Computed values

compound  system  functional  remark  log10 of the reactive sticking coefficient at 250 °C
pristine TiN(100)  reaction Hf(NO3)4 → HfN3O9* + NO3* (in which further bonds part too), 1.16 nm² cell, gas at 10 Pa  transition-state theory on r2SCAN+rVV10  this method missed its lab check on sticking probabilities; a lower, reacted state exists; an upper limit; no saddle was found  0.0